Computed values

1. F-covered Ru(10-10) at a coverage of 1.1 F atoms/nm², starting from the clean surface, reaction HF(g) → F(surface) + 1/2 H2(g), A = 0.92 nm² per surface cell: rev-vdW-DF2//r2SCAN+rVV10 (remark: r2SCAN+rVV10 missed its lab check; r2SCAN+rVV10's magnetism here may be an artefact) mean reaction energy (from zero up to this coverage) -0.65 eV